First-principles data

trititanium pentoxide (space group #12) ((100)-plane biaxial strain: -1%) was studied in DFT-PBEsol, where its strain energy per atom equals 2.713 meV per atom and its average in-plane stress (tensile positive) equals -3.618 GPa.
Within SevenNet-l3i5 (machine-learned potential), HfCo5NiGe6 (space group #35) (uniaxial strain ∥ [100]: +2.25%) is found to have a strain energy per atom of 3.245 meV per atom and a stress along the uniaxial loading direction (positive for tension) of 3.453 GPa.
NaMgAs (space group #129) ((001)-plane biaxial strain: -0.75%) was studied in optB86b-vdW, where its strain energy per atom equals 0.759 meV per atom and its average in-plane stress (tensile positive) equals -0.602 GPa.
CsSnIBr2 (space group P4/mmm) (+1% uniaxial strain along [110]) was studied in DFT (LDA), where its strain energy per atom equals 0.280 meV per atom and its stress along the uniaxial loading direction (positive for tension) equals 0.205 GPa.
Within DFT-PBE, Nb5O12 (space group C2) (+1.6% biaxial strain in the (100) plane, other dimensions held) is found to have a strain energy per atom of 3.352 meV per atom and an average in-plane stress (tensile positive) of 1.882 GPa.
Within revPBE+D3, GeSiO4 (space group #20) ((001) in-plane biaxial strain of +3%, no out-of-plane cell relaxation) is found to have a strain energy per atom of 5.812 meV per atom and an average in-plane stress (tensile positive) of 2.209 GPa.
Within PET-OMat-S (machine-learned potential), MnVO4 (space group #31) (shear strain of +4.5% between the [100] and [001] directions) is found to have a strain energy per atom of 4.040 meV per atom and a tangential stress of 2.584 GPa.
4H-silicon carbide (space group #186) ((0001)-plane biaxial strain: +0.5%) was studied in Tersoff (force field), where its strain energy per atom equals 0.948 meV per atom and its average in-plane stress (tensile positive) equals 2.910 GPa.
MoWO6 (space group #123) ((001)-plane biaxial strain: +0.5%) was studied in DFT-r2SCAN, where its strain energy per atom equals 1.429 meV per atom and its average in-plane stress (tensile positive) equals 3.284 GPa.
Within DFT-PBEsol, sphalerite-type cadmium telluride (uniaxial strain ∥ [001]: +2.4%) is found to have a strain energy per atom of 1.492 meV per atom and a stress along the uniaxial loading direction (positive for tension) of 0.632 GPa.
Within DFT-r2SCAN, Nb3TaO8 (space group #21) ((100)-plane biaxial strain: +1%) is found to have a strain energy per atom of 1.668 meV per atom and an average in-plane stress (tensile positive) of 2.471 GPa.
AlGeSiO6 (space group P2) (-1.6% biaxial strain in the (001) plane) was studied in PET-OMAD-S (machine-learned potential), where its strain energy per atom equals 2.161 meV per atom and its average in-plane stress (tensile positive) equals -1.399 GPa.
HfZr3Ti2N6 (space group #38) ((001)-plane biaxial strain: -3%) was studied in DFT-r2SCAN, where its strain energy per atom equals 45.09 meV per atom and its average in-plane stress (tensile positive) equals -22.58 GPa.
Within MACE-MPA-0 (machine-learned potential), HfZrTi2O8 (space group #21) (uniaxial strain ∥ [001]: +3.6%) is found to have a strain energy per atom of 7.704 meV per atom and a stress along the uniaxial loading direction (positive for tension) of 5.292 GPa.
Al4P3Sb (space group R3m) (-2% uniaxial strain along [0001]) was studied in DFT-PBE, where its strain energy per atom equals 3.831 meV per atom and its stress along the uniaxial loading direction (positive for tension) equals -2.626 GPa.
Ga4SbP3As2 (space group Cm) (+1% biaxial strain in the (001) plane) was studied in GFN1-xTB (tight binding), where its strain energy per atom equals 0.971 meV per atom and its average in-plane stress (tensile positive) equals 0.636 GPa.
beta-yttrium disilicate (space group #12) (shear strain of +3.38% between the [010] and [100] directions) was studied in DFT-r2SCAN (remark: doubtful: it includes the strain energy of another functional's geometry), where its strain energy per atom equals 2.511 meV per atom.
BaSrTi2O6 (space group Fm-3m) (+1.5% uniaxial strain along [111]) was studied in rigid-ion Morse (force field), where its strain energy per atom equals 2.626 meV per atom and its stress along the uniaxial loading direction (positive for tension) equals 4.486 GPa.
Within DFT (LDA), HfZrS4 (space group #164) ((0001)-plane biaxial strain: -0.8%) is found to have a strain energy per atom of 1.563 meV per atom and an average in-plane stress (tensile positive) of -1.412 GPa.
Within MACE-MPA-0 (machine-learned potential), AuAg3In2 (space group #187) ((0001)-plane biaxial strain: +1.2%) is found to have a strain energy per atom of 2.303 meV per atom and an average in-plane stress (tensile positive) of 1.510 GPa.
Within DFT-PBE, Al2SeS (space group Pmn21) (-0.5% uniaxial strain along [001]) is found to have a strain energy per atom of 0.080 meV per atom and a stress along the uniaxial loading direction (positive for tension) of -0.191 GPa.
Within r2SCAN+D4, trigonal Te (space group P3221) (-0.5% uniaxial strain along [1-100]) is found to have a strain energy per atom of 0.068 meV per atom and a stress along the uniaxial loading direction (positive for tension) of -0.094 GPa.
Within DFT-PBEsol, rutile WO2 (space group P42/mnm) (-2% biaxial strain in the (110) plane) (remark: doubtful) is found to have a strain energy per atom of 23.34 meV per atom.
Within DFT-r2SCAN, Na2Cu4S3 (space group #12) ((010)-plane biaxial strain: +1.2%) is found to have a strain energy per atom of 1.598 meV per atom and an average in-plane stress (tensile positive) of 1.220 GPa.
Within PET-OMat-S (machine-learned potential), rock-salt LaTe (space group Fm-3m) (-0.75% biaxial strain in the (110) plane) is found to have a strain energy per atom of 0.951 meV per atom and an average in-plane stress (tensile positive) of -0.611 GPa.
Y3Sc2InN6 (space group #8) ((001)-plane biaxial strain: -1%) was studied in SevenNet-l3i5 (machine-learned potential), where its strain energy per atom equals 2.893 meV per atom and its average in-plane stress (tensile positive) equals -3.469 GPa.
Ge2Bi2Te5 (space group #8) ((100)-plane biaxial strain: -1%) was studied in DFT-PBE, where its strain energy per atom equals 1.765 meV per atom and its average in-plane stress (tensile positive) equals -0.836 GPa.
Within Stillinger-Weber (force field), Cd2SSe (space group #115) (shear strain of +2.4% between the [100] and [001] directions) is found to have a strain energy per atom of 1.924 meV per atom and a tangential stress of 0.976 GPa.
Within PBE+D3(BJ), InGa7Se8 (space group #156) ((0001)-plane biaxial strain: -1.5%) is found to have a strain energy per atom of 3.855 meV per atom and an average in-plane stress (tensile positive) of -1.664 GPa.
silver plumbite (space group #15) (uniaxial ε_[100] = -3%, ε⊥ = 0) was studied in PET-MAD-S 1.6 (machine-learned potential), where its strain energy per atom equals 4.206 meV per atom and its stress along the uniaxial loading direction (positive for tension) equals -2.592 GPa.
In2TeS (space group #69) ((001)-plane biaxial strain: +1%) was studied in DFT-PBEsol, where its strain energy per atom equals 0.990 meV per atom and its average in-plane stress (tensile positive) equals 0.554 GPa.
InAlGa2As2Bi2 (space group #6) (shear strain of +2.4% between the [001] and [010] directions) was studied in DFT-PBEsol, where its strain energy per atom equals 1.204 meV per atom and its tangential stress equals 0.569 GPa.